β-Si<sub>3</sub>N<sub>4</sub>(10-10) slab capped with 4.5 NH<sub>2</sub>/nm² and 4.5 NH/nm², etch step (*N)SiF3 + H2O(g) → *NH + SiF3(OH)(g) (H2O breaking the last Si-N back bond; once the site has reacted with 2 HF; the site also has a dative bond to *NH2), simulation box with 1.32 nm² in-plane area / HSE06-D3(BJ)//r2SCAN+rVV10 / calculated gap of the thin slab with its surface states (before the step) 4.70 eV / highest occupied level of the slab (before the step, relative to vacuum) -5.64 eV / lowest unoccupied level of the slab (before the step, relative to vacuum) -0.94 eV / calculated gap of the thin slab with its surface states (at the transition state) 4.55 eV / calculated gap of the thin slab with its surface states (after the step, with any gaseous product gone) 4.59 eV / highest occupied level of the slab (after the step, with any gaseous product gone, relative to vacuum) -5.46 eV